AlB2-type B₂Zr / r2SCAN+SOC / D(E) averaged from about 0.4 eV below to about 0.4 eV above EF 0.099 states/eV per atom
cubic Laves phase Co₂Ti, Al incorporated on the Ti sublattice (AlTi), 1 in 8 / HSE12 / D(E) averaged from about 0.4 eV below to about 0.4 eV above EF 0.649 states/eV per atom
AlTi₅Zn₂ (#139), vanadium incorporated on the Ti sublattice (next to 4 Al and 8 Ti), 1 in 20 / BEEF-vdW / D(E) averaged from about 0.4 eV below to about 0.4 eV above EF 1.066 states/eV per atom
1T-NbTe₂, Pb incorporated on the Nb sublattice (PbNb), 25% Pb / r2SCAN+rVV10 / D(E) averaged from about 0.4 eV below to about 0.4 eV above EF 0.474 states/eV per atom
Cu2GeTe3 (Cm), Co substituting for Cu, 1 in 10 / DFT-PBEsol / D(E) averaged from about 0.4 eV below to about 0.4 eV above EF 0.305 states/eV per atom / spin polarization near the Fermi level -10.00 % / total spin moment per cell 1.245 μB / largest local magnetic moment (spin contribution) 1.036 μB
TaIrSi (P21/m), Bi substituting for Si (next to 5 Ir and 4 Ta), 1 in 12 / DFT (r2SCAN) / D(E) averaged from about 0.4 eV below to about 0.4 eV above EF 0.353 states/eV per atom
SrLaTi2O6 (I-42m), neutral La-on-Ti antisite, 40-atom cell / DFT (r2SCAN) / D(E) averaged from about 0.4 eV below to about 0.4 eV above EF 0.231 states/eV per atom
CuGe₂Pt₃Sc₃ (#157), Zr incorporated on the Sc sublattice (ZrSc), 1 in 9 / DFT-PBEsol / D(E) averaged from about 0.4 eV below to about 0.4 eV above EF 0.545 states/eV per atom
T′-phase CuLa₂O₄, P incorporated on the Cu sublattice (PCu), 1 in 5 / DFT-PBEsol / D(E) averaged from about 0.4 eV below to about 0.4 eV above EF 0.138 states/eV per atom
PtNi3Zn4 (Pmmm), neutral Ni vacancy (next to 2 Ni, 2 Pt and 8 Zn), 32-atom cell / hybrid DFT (HSE06) (remark: doubtful: the average over energy may be far from the value at the Fermi level itself, and can even change the other way) / D(E) averaged from about 0.4 eV below to about 0.4 eV above EF 0.234 states/eV per atom
B₄Nb₃ (#12), Ag incorporated on the Nb sublattice (AgNb) (12-fold site), 1 in 15 / DFT-PBEsol / D(E) averaged from about 0.4 eV below to about 0.4 eV above EF 0.244 states/eV per atom
Cu2ZnGeS2Te2 (Fmm2), Si substituting for Ge, 1 in 4 / r2SCAN+D3(BJ) / D(E) averaged from about 0.4 eV below to about 0.4 eV above EF 0.097 states/eV per atom
Fe₂InZr₂ (#127), Na incorporated on the Zr sublattice (NaZr), 1 in 12 / DFT (r2SCAN) / D(E) averaged from about 0.4 eV below to about 0.4 eV above EF 0.718 states/eV per atom / spin polarization near the Fermi level -12.32 % / total spin moment per cell 21.85 μB / largest local magnetic moment (spin contribution) 2.540 μB
Ta2Ti3C5 (R-3m), neutral Ti vacancy (site 2 of 2), 40-atom cell / DFT-PBEsol / D(E) averaged from about 0.4 eV below to about 0.4 eV above EF 0.275 states/eV per atom
AsBiCd₂Cs₂ (#99) / vdW-DF-cx / D(E) averaged from about 0.4 eV below to about 0.4 eV above EF 0.115 states/eV per atom
AlCuPt₂ (#123), Au incorporated on the Cu sublattice (AuCu), 1 in 8 / DFT (r2SCAN) / D(E) averaged from about 0.4 eV below to about 0.4 eV above EF 0.205 states/eV per atom
Nb3S4 (P63/m), C substituting for S (4-fold site), 6.25% C / hybrid DFT (HSE06) / D(E) averaged from about 0.4 eV below to about 0.4 eV above EF 0.185 states/eV per atom
Ag₄Al₅ (#2) / DFT (LDA) / D(E) averaged from about 0.4 eV below to about 0.4 eV above EF 0.323 states/eV per atom
Cr5Al8 (R3m), Fe substituting for Cr (next to 3 Al and 9 Cr), 1 in 10 / HLE17 / D(E) averaged from about 0.4 eV below to about 0.4 eV above EF 0.611 states/eV per atom / spin polarization near the Fermi level 14.56 % / total spin moment per cell 28.22 μB / largest local magnetic moment (spin contribution) 3.212 μB
Se₂Ti₃ (#139), Cl incorporated on the Se sublattice (ClSe), 1 in 10 / HSE06+D3(BJ) / D(E) averaged from about 0.4 eV below to about 0.4 eV above EF 0.353 states/eV per atom
C₂TeY₄ (#11), P incorporated on the Te sublattice (PTe), 1 in 4 / DFT (r2SCAN) / D(E) averaged from about 0.4 eV below to about 0.4 eV above EF 0.464 states/eV per atom
InS₄Sc₆ (#11), neutral In on the S site (InS) (site 2 of 2), 44-atom cell / BEEF-vdW / D(E) averaged from about 0.4 eV below to about 0.4 eV above EF 0.589 states/eV per atom
Ba₃O₇Ta₂ (#139) / hybrid DFT (HSE06) / D(E) averaged from about 0.4 eV below to about 0.4 eV above EF 0.194 states/eV per atom / polycrystalline shear modulus in the Voigt-Reuss-Hill approximation 73.24 GPa / Hill Young's modulus EH 188.9 GPa / elastic tensor component C11 318.3 GPa / elastic tensor component C12 84.02 GPa / elastic tensor component C13 78.05 GPa
Al₈IrNi₂Rh₄Ru (#44) / SOGGA / D(E) averaged from about 0.4 eV below to about 0.4 eV above EF 0.379 states/eV per atom